Compound; Symmetry; System; Functional; Average nearest-neighbor outward relaxation at the defect site [Å]; Maximum host-atom displacement Δr_max [Å]
Sc4RuRh2Sn; R-3m; neutral Sn-on-Sc antisite (14-fold site), 32-atom cell; r²SCAN; -0.003; 0.138
neptunium trihydride; P-3m1, No. 164; Vac_H^0 (site 1 of 3), 48-atom cell; PBEsol; 0.011; 1.875